DFT results

When a-In-Ga-Zn-O (In:Ga:Zn = 4:1:1) containing an F_i defect (fluoride site at q = -1, bond lengths F–Zn 2.00 Å and F–Ga 2.04 Å, E_F at the CBM, referenced to ½F2) is calculated with DD-PBE0 (remark: a learned potential made the glass; not checked against measurements; one site in one model), the ΔE_f (charge -1) is -3.11 eV. When fluorine incorporated in place of oxygen in an amorphous In-Ga-O network (In-to-Ga ratio of 1 to 5) (O site, d(Ga–O) = 1.80, 1.85, 1.95 Å in the defect-free cell, E_F = E_CBM, chemical potentials from ½F2 and ½O2) is calculated with hybrid DFT (HSE06) (remark: a learned potential made the glass; not checked against measurements; one site in one model), the ΔE_f (charge +1) is 0.06 eV and the ΔE_f (charge -1) is 0.24 eV. When interstitial H near the interface of pseudomorphic Si on Si0.75Ge0.25(001) (1.3 Å into the Si from interface 1, bonded to 2 Si at charge +1, bonded to 1 Si at charge -1, Fermi level at the VBM of Si0.75Ge0.25, against H2 molecules) is calculated with DFT (r2SCAN) (remark: one site in one model; not checked against measurements), the ΔE_f, charge state +1 is 1.20 eV, the ΔE_f, charge state 0 is 1.61 eV and the ΔE_f, charge state -1 is 1.95 eV. When CoCp adsorbed on Si-terminated CoSi2(111) precovered with 2.0 Co(Cp) per nm² (supercell area of 1.49 nm²) is calculated with r2SCAN+rVV10//rev-vdW-DF2 (remark: the same calculation in rev-vdW-DF2 missed its lab check on clean surfaces), the E_form (ref. Co(s), CH4(g), H2(g)) is 5.33 eV. We ran HSE06 (relaxed in HSE06) on the N_O defect in melt-quenched amorphous InGaZnO4 (quench rate: 270 K/ps) (site: O, original neighbors: Zn 1.89 Å, Zn 1.95 Å, Zn 2.10 Å, In 2.17 Å, Fermi level: CBM, reference states: ½N2 and ½O2) (remark: a learned potential made the glass; not checked against measurements, and a related check on crystals missed; one site in one model) and found that its ΔE_f (charge +1) is 5.35 eV, its ΔE_f (charge 0) is 4.57 eV and its ΔE_f (charge -1) is 3.32 eV. We ran optB88-vdW//rev-vdW-DF2 on the CHOH–NiSi(010) adsorption system (nickel/silicon surface termination, Miller indices in the b < a < c setting) (remark: the same calculation in rev-vdW-DF2 missed its lab check) and found that its formation energy referenced to gas-phase CH4, H2O and H2 is 1.00 eV. When interstitial oxygen in amorphous In2O3 (at a site where it rests at charge 0 as a peroxide ion, with O bonded to In at 2.23 Å, In at 2.31 Å, In at 2.49 Å, and O bonded to In at 2.16 Å, In at 2.43 Å, Fermi level at the conduction band minimum, against ½O2) is calculated with hybrid DFT (HSE06) (remark: a learned potential made the glass; not checked against measurements, and a related check on crystals missed; a single hole may be bound too weakly; one site in one model), the ΔE_f (charge -1) is 1.02 eV. We ran rev-vdW-DF2 on CCHCHCHC on the Si/Ti-terminated C54 TiSi2(131) surface (a < b < c setting) (remark: this method missed its lab check) and found that its E_form using CH4 gas and H2 gas as references is 4.95 eV. We ran HISS on the fluorine-on-oxygen substitutional defect in amorphous indium-gallium-zinc oxide (In:Ga:Zn molar ratio of 4:2:3) (O site, d(In–O) = 2.05, 2.10, 2.11 Å in the defect-free cell, E_F = E_CBM, chemical potentials from ½F2 and ½O2) (remark: a learned potential made the glass; not checked against measurements; one site in one model) and found that its ΔE_f (charge +1) is -0.75 eV and its ΔE_f (charge -1) is -0.02 eV. We ran RPBE//rev-vdW-DF2 on atomic H adsorbed on Al/Ni-terminated NiAl(110) precovered with 12.8 Al per nm² (supercell area of 0.94 nm²) (remark: the same calculation in rev-vdW-DF2 missed its lab check on clean surfaces) and found that its ΔE_form, H2(g) reference is 0.00 eV and its ΔΔE_ads vs. clean surface (positive = weaker binding) is 0.18 eV. We ran rev-vdW-DF2 on CHCHCHCCCHO on Rh(211) (remark: this method missed its lab check) and found that its formation energy referenced to gas-phase CH4, H2O and H2 is 5.91 eV. We ran RPBE//rev-vdW-DF2 on the Al/Sc-terminated Al3Sc(111) surface with adsorbed Sc(N(CH3)2) (remark: the same calculation in rev-vdW-DF2 missed its lab check) and found that its formation energy w.r.t. Sc(s) + CH4(g) + NH3(g) + H2(g) is 1.67 eV. We ran optB88-vdW//rev-vdW-DF2 on AlH3F on W(110) (remark: the same calculation in rev-vdW-DF2 missed its lab check) and found that its E_form (ref. Al(s), HF(g), H2(g)) is -4.36 eV. When a Si vacancy near the SiO2-covered polar faces of 4H-SiC (6.4 Å into the 4H-SiC from interface 2, the C face, (000-1), of 4H-SiC against SiO2, at a site bonded to 4 C, Fermi level at the VBM of 4H-SiC, against Si) is calculated with hybrid DFT (HSE06) (remark: one site in one model; the defect moves or rebonds away from this site; not checked against measurements), the ΔE_f, charge state +2 is 4.05 eV and the ΔE_f, charge state +1 is 5.34 eV. When CH2CHCHCH on Ru(0001) is calculated with rev-vdW-DF2 (remark: this method missed its lab check), the E_form using CH4 gas and H2 gas as references is 2.58 eV. We ran hybrid DFT (HSE06) on the H interstitial near the SiO2/Si(001) interface (model 2) (0.1 Å into the Si from interface 2, bonded to 2 Si at charge +1, bonded to 1 Si at charge -1, Fermi level at the VBM of Si, against H2 molecules) (remark: one site in one model; its depth differs with its charge; not checked against measurements) and found that its ΔE_f, charge state -1 is 1.97 eV. We ran optB88-vdW//rev-vdW-DF2 on SiH2Cl adsorbed on Si-terminated ZrSi2(021) (axes c < a < b) (remark: the same calculation in rev-vdW-DF2 missed its lab check) and found that its formation energy referenced to gas-phase SiH4, HCl and H2 is -1.92 eV. We ran r2SCAN+rVV10//rev-vdW-DF2 on CH3CH2CH/γ-TiAl(110) (Al-terminated) (remark: the same calculation in rev-vdW-DF2 missed its lab check; the slab's lower magnetic state isn't used) and found that its E_form using CH4 gas and H2 gas as references is 2.05 eV. When PF adsorbed on Mo(110) is calculated with RPBE//rev-vdW-DF2 (remark: the same calculation in rev-vdW-DF2 missed its lab check; some starts fell apart, so it may be short-lived), the formation energy referenced to gas-phase HF, PH3 and H2 is -2.14 eV. We ran hybrid DFT (HSE06) on oxygen vacancy in amorphous indium–gallium oxide (In:Ga atomic ratio 2:1) (mean over 5 sites with 4 In around the O site, Fermi level at the conduction band minimum, against ½O2) (remark: a learned potential made the glass; not checked against measurements; some of its traps are shallow in r2SCAN, and may ionise in a larger cell) and found that its ΔE_f (charge 0) is 3.39 eV. When TaNI3 adsorbed on the nitrogen-terminated (10-11) face of epsilon-phase TaN is calculated with RPBE//rev-vdW-DF2 (remark: the same calculation in rev-vdW-DF2 missed its lab check; some starts fell apart, so it may be short-lived), the formation energy w.r.t. Ta(s) + HI(g) + NH3(g) + H2(g) is -5.58 eV. We ran r2SCAN+rVV10//rev-vdW-DF2 on NH2N adsorbed on Cu(111) (remark: the same calculation in rev-vdW-DF2 missed its lab check) and found that its E_form using NH3 gas and H2 gas as references is 2.22 eV. We ran rev-vdW-DF2 on SiCl2SiCl3 adsorbed on the (111) facet of NiSi2 with Si as the terminating layer (remark: this method missed its lab check) and found that its formation energy referenced to gas-phase HCl, SiH4 and H2 is -5.01 eV. When SiN(CH3)2 adsorbed on Si-terminated hexagonal MoSi2(10-11) is calculated with rev-vdW-DF2 (remark: this method missed its lab check), the formation energy relative to CH4(g), NH3(g), SiH4(g) and H2(g) is 0.17 eV. We ran RPBE//rev-vdW-DF2 on SiBr3 adsorbed on the (10-12) facet of NbSi2 with Si as the terminating layer (remark: the same calculation in rev-vdW-DF2 missed its lab check; some starts fell apart, so it may be short-lived) and found that its formation energy referenced to gas-phase HBr, SiH4 and H2 is -2.20 eV. We ran RPBE//rev-vdW-DF2 on Ti(CH2)Cl3 adsorbed on the (110) facet of Al3Ti with Al as the terminating layer (remark: the same calculation in rev-vdW-DF2 missed its lab check; some starts fell apart, so it may be short-lived) and found that its formation energy w.r.t. Ti(s) + CH4(g) + HCl(g) + H2(g) is -3.18 eV. We ran hybrid DFT (HSE06) on a-In-Ga-O (In:Ga = 1:1) containing an O_i defect (site that forms a peroxide in charge state 0, with one O bonded to Ga at 1.90 Å and In at 2.18 and 2.53 Å and the other to In at 2.13 and 2.43 Å, E_F at the CBM, referenced to ½O2) (remark: a learned potential made the glass; not checked against measurements, and a related check on crystals missed; a single hole may be bound too weakly; one site in one model) and found that its ΔE_f (charge -1) is 0.41 eV. When a vacant Si site near the boundary between HfO2 and a Si(001) substrate (0.3 Å into the Si from interface 1, the upper (001) face of Si against HfO2, at a site bonded to 2 O + 2 Si, Fermi level at the VBM of Si, against Si) is calculated with hybrid DFT (HSE06) (remark: one site in one model; includes a wider rearrangement of the stack; not converged with the cell's size; not checked against measurements), the ΔE_f, charge state -1 is 4.19 eV and the ΔE_f, charge state -2 is 5.00 eV. When Co(CH2CHCH2)(CO)2 on Co(0001) is calculated with r2SCAN+rVV10//rev-vdW-DF2 (remark: the same calculation in rev-vdW-DF2 missed its lab check; its magnetic state may differ from rev-vdW-DF2's), the formation energy w.r.t. Co(s) + CH4(g) + H2O(g) + H2(g) is 5.93 eV. When an O vacancy near the SiO2/GaN interface, polar faces of GaN (N-face (000-1) GaN/a-SiO2 interface 2, site 1.4 Å into the SiO2, bonded to 2 Si, E_F = E_VBM of GaN, μ from O2 molecules) is calculated with hybrid DFT (HSE06) (remark: one site in one model; not checked against measurements), the ΔE_f, charge state +1 is 3.55 eV and the ΔE_f, charge state 0 is 4.83 eV. When OOH on Ir(111) is calculated with optB88-vdW//rev-vdW-DF2 (remark: the same calculation in rev-vdW-DF2 missed its lab check; some starts fell apart, so it may be short-lived), the E_form using H2O gas and H2 gas as references is 3.14 eV. We ran HISS on the N2 interstitial in amorphous Ga-Zn oxide with a cation ratio of Ga:Zn = 1:2 (void-adjacent site where it sits as molecular N2 in charge state 0, neither N bonded to a metal, E_F at the CBM, relative to N2 gas) (remark: a learned potential made the glass; not checked against measurements; without dispersion; one site in one model) and found that its ΔE_f (charge 0) is 0.10 eV.